First-principles data

TlGa3I4 (Cmmm) was studied in r²SCAN+rVV10, where its I 5p orbital occupancy per atom equals 5.1 and its occupied I 5p band center relative to the valence band maximum equals -2.66 eV.
CaNiP2O7 (P2_1/c) was studied in r²SCAN+U, where its hole effective mass along the c axis equals 3.1 m₀, its hole effective mass along [010] equals 4.8 m₀ and its mh* (⊥ bc plane) equals 30 m₀.
Zr3Rh2PtAl3 (P-62m) was studied in r2SCAN meta-GGA, where its principal component of the electric field gradient at the aluminum site equals 1.05 ×10²¹ V/m², its ηQ(Al) equals 0.30, its Al quadrupolar coupling magnitude equals 3.72 MHz and its highest Al NQR frequency equals 1.10 MHz.
VAlB4 (P6/mmm) was studied in r2SCAN meta-GGA, where its Al quadrupolar coupling magnitude equals 3.01 MHz, its highest Al NQR frequency equals 0.903 MHz, its principal component of the electric field gradient at the boron site equals 0.73 ×10²¹ V/m², its ηQ(B) equals 0.00, its B quadrupolar coupling magnitude equals 0.720 MHz and its highest B NQR frequency equals 0.360 MHz.